compound, space group, case, functional, remark, result
manganese mercury telluride (MnHgTe₂), "R3̄m, #166", "(112̄0) slab, thickness t = 5.7 Å", hybrid DFT (HSE06), doubtful: it includes the strain energy of another functional's geometry, surface formation energy 0.33 J/m2
Ti-Cu compound TiCu₂, "P6₃/mmc, #194", -, DFT (PBEsol), -, lowest zone-center optical phonon frequency (negative if imaginary) 93.30 cm-1
lutetium tantalum oxide (LuTaO₄), "P2/c, #13", "Ir_{Lu}, 1/4 substitution", hybrid DFT (HSE06), doubtful: the result may have an error that comes from the set-up or the analysis, average distance from the dopant site to its 8 nearest neighbors 2.335 Å
FeCuAs₂O₆, "R3, #146", -, EV93, -, net magnetic moment μ 0.30 μ_B/atom
Sn₃Ge₃Se₅Te, "P1, #1", "neutral v_{Sn} (next to 5 Se and 1 Te), 36-site supercell, all Δμ = 0 relative to the elemental phases", PET-OMat-S (machine-learned potential), -, formation energy 0.61 eV
L12 Pt₃In, -, "Au_{Pt}, 1/24 substitution", r2SCAN+rVV10, doubtful: it includes the strain energy of another functional's geometry, substitution energy E_sub 0.32 eV
ordered Ga₀.₂₅Al₀.₇₅As₀.₂₅P₀.₂₅Sb₀.₅, "Cm, #8", -, DD-PBE0, -, computed E_g 0.94 eV
SnSiTe₃, "P3̄1m, #162", "2D sheet, 2-layer-thick film", r2SCAN+rVV10, -, D(E) averaged from about 0.2 eV below to about 0.2 eV above E_F 0.349 states/eV per atom
Sc2CuSe, P21/m, "N substituting for Se, 1 in 8", DFT (r2SCAN), -, substitution energy E_sub 0.39 eV
AgGaP₂S₆, "C2, #5", -, r2SCAN+D3(BJ), -, m_e* 0.39 m_e
SrIr4Ga2Ge4, -, "(001) film, about 9 Å thick (on the ordered crystal's own axes), with Sn for the outermost Ge", mBEEF, -, workfunction 4.85 eV
aluminum oxide (Al₂O₃), "C2/c, #15", "(010) slab, thickness t = 8.6 Å", DFT (PBEsol), -, E_vac − E_VBM 7.08 eV